Relaxed structures from a DFT study of the reaction Si3H8* → SiH3SiHSiH3* + H* on Si-terminated CoSi2(111) precovered with 3.6 CO per nm²

They can include metastable forms and reference structures, such as a clean host or a free molecule. Learned potentials proposed many of the starting structures, and made any amorphous part.

A slab (C4Co36O4Si72), relaxed in rev-vdW-DF2 with the first 54 atoms held:
116
Lattice="11.3475 0 0 -5.6737 9.8272 0 0 0 30" pbc="T T F"
Si 0 2.184 6
Si 3.783 2.184 6
Si 7.565 2.184 6
Si -1.891 5.46 6
Si 1.891 5.46 6
Si 5.674 5.46 6
Si -3.782 8.735 6
Si 0 8.735 6
Si 3.783 8.735 6
Co 1.891 1.092 6.772
Co 5.674 1.092 6.772
Co 9.456 1.092 6.772
Co 0 4.368 6.772
Co 3.783 4.368 6.772
Co 7.565 4.368 6.772
Co -1.891 7.643 6.772
Co 1.891 7.643 6.772
Co 5.674 7.643 6.772
Si 0 0 7.544
Si 3.783 0 7.544
Si 7.565 0 7.544
Si -1.891 3.276 7.544
Si 1.891 3.276 7.544
Si 5.674 3.276 7.544
Si -3.783 6.552 7.544
Si 0 6.552 7.544
Si 3.783 6.552 7.544
Si 1.891 1.092 9.088
Si 5.674 1.092 9.088
Si 9.456 1.092 9.088
Si 0 4.368 9.088
Si 3.783 4.368 9.088
Si 7.565 4.368 9.088
Si -1.891 7.643 9.088
Si 1.891 7.643 9.088
Si 5.674 7.643 9.088
Co 0 0 9.861
Co 3.783 0 9.861
Co 7.565 0 9.861
Co -1.891 3.276 9.861
Co 1.891 3.276 9.861
Co 5.674 3.276 9.861
Co -3.783 6.552 9.861
Co 0 6.552 9.861
Co 3.783 6.552 9.861
Si 0 2.184 10.633
Si 3.783 2.184 10.633
Si 7.565 2.184 10.633
Si -1.891 5.46 10.633
Si 1.891 5.46 10.633
Si 5.674 5.46 10.633
Si -3.782 8.735 10.633
Si 0 8.735 10.633
Si 3.783 8.735 10.633
Si 3.754 0.022 12.174
Si 7.565 0.001 12.168
Si 11.34 0.009 12.151
Si 1.901 3.271 12.163
Si 5.642 3.292 12.174
Si 9.444 3.265 12.183
Si 0.004 6.569 12.183
Si 3.772 6.555 12.151
Si 7.538 6.568 12.178
Co 7.532 2.18 12.948
Co -1.903 5.467 12.907
Co 3.791 8.732 12.944
Co -0.012 8.768 12.948
Co 0.01 2.178 12.951
Co 1.902 5.456 12.951
Co 5.639 5.48 12.999
Co -3.816 8.757 13
Co 3.771 2.192 13.062
Si 5.665 1.098 13.747
Si 9.444 1.1 13.681
Si -0.011 4.375 13.673
Si 7.554 4.375 13.681
Si -1.902 7.651 13.681
Si 1.88 7.652 13.681
Si 5.654 7.656 13.73
Si 1.87 1.101 13.754
Si 3.765 4.384 13.753
Si -0.021 2.196 15.224
Si 7.546 2.173 15.231
Si -1.889 5.46 15.178
Si 1.872 5.475 15.223
Si 3.785 8.737 15.207
Si 0.002 8.76 15.231
Si 3.758 2.201 15.348
Si 5.637 5.514 15.284
Si -3.846 8.744 15.285
Co 9.433 1.104 16.003
Co -0.02 4.381 15.996
Co 7.547 4.382 15.99
Co -1.911 7.654 15.99
Co 1.871 7.661 16.003
Co 1.873 1.103 16.393
Co 5.654 1.106 16.37
Co 3.767 4.384 16.392
Co 5.658 7.655 16.376
Si 5.76 3.34 16.638
Si 9.437 3.3 16.638
Si -0.029 6.56 16.638
Si -1.902 9.723 16.639
Si 11.227 0.067 16.665
Si 1.768 3.351 16.664
Si -3.69 6.5 16.654
Si 3.667 6.628 16.663
Si 1.963 9.788 16.659
C 1.92 1.111 18.139
C 5.667 1.103 18.116
C 3.791 4.362 18.138
C 5.743 7.611 18.12
O 1.955 1.118 19.3
O 5.665 1.107 19.278
O 3.809 4.348 19.3
O 5.782 7.591 19.281
